First-principles data

We ran r2SCAN+rVV10 on CdLu2Se4 (Fd-3m) (remark: no self-trapped carrier was found) and found that its STH binding energy is 0.00 eV. When TaCu2TlS4 (Ama2) is calculated with r²SCAN (remark: no self-trapped carrier was found), the STH binding energy is 0.00 eV. When MgZn4Se5 (P3m1) is calculated with r²SCAN (remark: no self-trapped carrier was found), the STH binding energy is 0.00 eV. When AlCu2BSe4 (I-4) is calculated with r²SCAN (remark: no self-trapped carrier was found), the STH binding energy is 0.00 eV. When β-tetraphosphorus pentasulfide is calculated with r2SCAN+rVV10 (remark: no self-trapped carrier was found), the STH binding energy is 0.00 eV. We ran r²SCAN on Ca3V2O8 (calcium orthovanadate) (C2/c) and found that its STH binding energy is 0.674 eV and its ε_STH − ε_VBM is 1.90 eV. We ran r²SCAN on NbNaO2 (P63/mmc) (remark: no self-trapped carrier was found) and found that its STH binding energy is 0.00 eV. When CuC2N3 (Cmcm) is calculated with r2SCAN+rVV10 (remark: no self-trapped carrier was found), the STH binding energy is 0.00 eV. We ran r²SCAN on BaY2F8 (BYF) (C2/m) and found that its STH binding energy is 1.979 eV and its ε_STH − ε_VBM is 4.62 eV. When CuAlP2S6 (P21/c) is calculated with r2SCAN+rVV10, the STH binding energy is 0.54 eV and the ε_STH − ε_VBM is 1.07 eV. When Al2GaAs3 (Cc) is calculated with r²SCAN (remark: no self-trapped carrier was found), the STH binding energy is 0.00 eV. We ran r2SCAN+rVV10 on HfIn2S3 (P21/m) (remark: no self-trapped carrier was found) and found that its STH binding energy is 0.00 eV. When Zn2TeS (Cm) is calculated with r²SCAN (remark: no self-trapped carrier was found), the STH binding energy is 0.00 eV. When AlHg2AgS4 (I-42m) is calculated with r2SCAN+rVV10 (remark: no self-trapped carrier was found), the STH binding energy is 0.00 eV. We ran r²SCAN on AgGaTe2 (silver gallium telluride) (I-42d) (remark: no self-trapped carrier was found) and found that its STH binding energy is 0.00 eV. When geikielite (magnesium metatitanate) is calculated with r²SCAN, the STH binding energy is 0.70 eV, the ε_STH − ε_VBM is 1.94 eV and the STH level depth on oxygen is 1.94 eV. When Cd8Te7S (F-43m) is calculated with r²SCAN (remark: no self-trapped carrier was found), the STH binding energy is 0.00 eV. We ran r²SCAN on CaGeN2 (I-42d) (remark: no self-trapped carrier was found) and found that its STH binding energy is 0.00 eV. We ran r²SCAN on ordered Mg0.125Zn0.875O (P3m1) (remark: no self-trapped carrier was found) and found that its STH binding energy is 0.00 eV. When Cd5TeS4 (I-4m2) is calculated with r2SCAN+rVV10 (remark: no self-trapped carrier was found), the STH binding energy is 0.00 eV. When WTaKO6 (R3m) is calculated with r²SCAN, the STH binding energy is 0.338 eV and the ε_STH − ε_VBM is 1.23 eV. We ran r²SCAN on ordered Mg0.5Zn0.5O (Pna21) and found that its STH binding energy is 0.22 eV and its ε_STH − ε_VBM is 0.79 eV. When HgBeS2 (I-42d) is calculated with r²SCAN (remark: no self-trapped carrier was found), the STH binding energy is 0.00 eV. We ran r²SCAN on rutile stannic oxide and found that its STH binding energy is 0.19 eV and its ε_STH − ε_VBM is 1.11 eV. When Sr2Ga6O11 (Pnnm) is calculated with r²SCAN, the STH binding energy is 1.011 eV and the ε_STH − ε_VBM is 2.27 eV. We ran r²SCAN on perovskite potassium tantalum oxide and found that its STH binding energy is 0.33 eV, its ε_STH − ε_VBM is 1.26 eV and its STH level depth on oxygen is 1.26 eV. We ran r²SCAN on BaMg2O3 (Cmc21) and found that its STH binding energy is 0.552 eV and its ε_STH − ε_VBM is 1.49 eV. We ran r2SCAN+rVV10 on ordered Mg0.5Cd0.5Se (Pna21) (remark: no self-trapped carrier was found) and found that its STH binding energy is 0.00 eV. We ran r²SCAN on ZnMg2O3 (I4/mmm) and found that its STH binding energy is 0.15 eV and its ε_STH − ε_VBM is 1.43 eV. We ran r²SCAN on MoMg3O6 (R-3) and found that its STH binding energy is 0.95 eV and its ε_STH − ε_VBM is 2.30 eV. When ordered Mg0.2Zn0.8S (P3m1) is calculated with r²SCAN (remark: no self-trapped carrier was found), the STH binding energy is 0.00 eV. When chalcopyrite AIS (I-42d) is calculated with r²SCAN (remark: no self-trapped carrier was found), the STH binding energy is 0.00 eV.